Calculations on a platinum dopant on a silicon site (Pt_Si) in 4H-SiC (4H, hex. Si site, net charge +2, 1E+20 defects/cc, excl. free-carrier scattering, orientation avg.) with r²SCAN + T-matrix and Boltzmann transport (remark: this method missed its lab check on dopants that give free carriers) yield a phonon thermal conductivity at 300 K with the defect's mass mismatch but unchanged force constants of 137 W m⁻¹ K⁻¹. With HSE06 (partly with r²SCAN force constants) + T-matrix and Boltzmann transport, we obtain for a phosphorus dopant on an oxygen site (P_O) in corundum-type Ga2O3 (charge state -1, free-carrier scattering neglected, defect concentration 1 × 10²⁰ cm⁻³, directionally averaged) (remark: the same calculation in r2SCAN missed its lab check on dopants that give free carriers; the defect's scattering is probably a little low) a phonon thermal conductivity k_ph at 300 K for a Casimir length of 20 nm of 4.85 W m⁻¹ K⁻¹, a phonon thermal conductivity k_ph at 300 K for a Casimir length of 100 nm of 6.84 W m⁻¹ K⁻¹ and a phonon thermal conductivity k_ph at 300 K for a Casimir length of 1000 nm of 9.56 W m⁻¹ K⁻¹. With PBEsol (partly with r²SCAN force constants) + T-matrix and Boltzmann transport, we obtain for indium at a substitutional site (In_C) in cubic diamond (C) (charge state +1, 2 unpaired electrons, free-carrier scattering neglected) (remark: the same calculation in r2SCAN missed its lab check on dopants that give free carriers; leaves out scattering by the defect's spin or reorientation; rough, as it's largely extrapolated to long waves; rough, as its spin state depends on the k-points) a 300 K lattice thermal conductivity at a defect density of 1E21 cm-3 of 87.8 W m⁻¹ K⁻¹. With r²SCAN + T-matrix and Boltzmann transport, we obtain for Zn on Al's site in alpha-Al2O3 (R-3c) (charge -1, no free-carrier scattering, 1e20 defects/cm³, averaged over directions) (remark: this method missed its lab check on dopants that give free carriers; the defect's scattering is probably a little low) a phonon thermal conductivity k_ph at 300 K for a Casimir length of 20 nm of 11.5 W m⁻¹ K⁻¹, a phonon thermal conductivity k_ph at 300 K for a Casimir length of 100 nm of 18.1 W m⁻¹ K⁻¹ and a phonon thermal conductivity k_ph at 300 K for a Casimir length of 1000 nm of 26.3 W m⁻¹ K⁻¹.